Within rev-vdW-DF2, SiH3OC(CH3)(CHC(CH3)(O)) adsorbed on Co(0001) (remark: a lower, chelated state may have been missed; some starts fell apart, so it may be short-lived) is found to have a d$_{min}$(O–Co), adsorbate O to surface Co of 2.11 Å, a longest C-C bond length in the adsorbate of 1.49 Å, a largest C-O bond length inside the adsorbate of 1.35 Å, an O–Si bond length in the adsorbate of 1.69 Å and a largest Si-H bond length inside the adsorbate of 1.49 Å.